Calculated properties

## orthorhombic AcTeCl [No. 62]
r2SCAN+rVV10 results
distance to the next valence band: 0.09 eV